Computed values

crystal, case, method, remark, result
a Si dangling bond (backed by two Si and one Ge) near the interface of SiO2 on Si0.5Ge0.5(001) strained to Si, "0.8 Å into the Si0.5Ge0.5 from interface 2, total charge 0, reaction: Si-H + HF → Si-F + H2", r²SCAN+rVV10, one path at one site in one model; not checked against measurements, "ΔETS relative to a lone neutral passivated DB and HF gas 1.21 eV; EFS relative to isolated neutral passivated site + HF(g) -0.52 eV; ΔE of reaction, isolated reactants to isolated products -0.99 eV"
"three-coordinated Ge defect (2 × Ge, 1 × O neighbors) near the interface of Ge(001) with Al2O3", "0.3 Å into the Ge from interface 2, the lower (001) face of Ge against Al2O3, total charge 0, reaction: Ge-H + HF → Ge-F + H2", DFT-r2SCAN, one path at one site in one model; not checked against measurements, "ΔETS relative to a lone neutral passivated DB and HF gas 1.39 eV; ΔE of reaction, isolated reactants to isolated products -0.08 eV"